| Crystal | Case | Theory | Remark | Log10 of the rate constant of crossing the barrier in s⁻¹ (from the adsorbed state, 300 °C) | Log10 of the rate constant of crossing the barrier in s⁻¹ (from the adsorbed state, 400 °C) |
|---|---|---|---|---|---|
| α-cristobalite SiO2(101) slab with 4.9 single Si–OH groups per square nanometer of surface | reaction O-SiH2I* + N2O → O-SiHI(OH)* + N2 (oxidant's insertion; following O-H* + SiH2I2 → O-SiH2I* + HI; the grafted Si is bonded to one O of the surface), calculated in a cell of 1.63 square nanometers | transition-state theory on r2SCAN+rVV10 | not checked against measurements | -3.3 | -1.0 |